Simulation summary

We ran r2SCAN+rVV10 on Th3P4-type Th3Sb4 and found that its mean phonon frequency is 106 cm-1, its Debye temperature of the mean phonon frequency is 202 K, its widest phonon gap is 10 cm-1, its zero point energy is 19.6 meV/atom and its isochoric specific heat at 298 K is 0.144 J/(g K).
When Li1 Mo1 O6 P1 [P2_1/c, No. 14] is calculated with r2SCAN, the mean phonon frequency (Li) is 312 cm-1, the mean phonon frequency (Mo) is 274 cm-1, the mean phonon frequency (P) is 642 cm-1 and the mean phonon frequency (O) is 501 cm-1.
We ran r2SCAN on Ag2 Be1 Se4 Si1 [I-4, No. 82] and found that its mean phonon frequency (Ag) is 73 cm-1, its mean phonon frequency (Be) is 435 cm-1, its mean phonon frequency (Si) is 356 cm-1 and its mean phonon frequency (Se) is 154 cm-1.
When Ca4 P4 Si1 [P4_2/nmc, No. 137] is calculated with r2SCAN, the mean phonon frequency (Ca) is 170 cm-1, the mean phonon frequency (Si) is 347 cm-1 and the mean phonon frequency (P) is 236 cm-1.